Calculated properties

Crystal & Symmetry & Method & Calculated band gap [eV] \\
\hline
ordered Sn0.125Ge0.625Si0.25 & P3m1, trigonal & r²SCAN & 0.00 \\
Ba2ScO3F & P4/nmm, tetragonal & HSEsol & 4.96 \\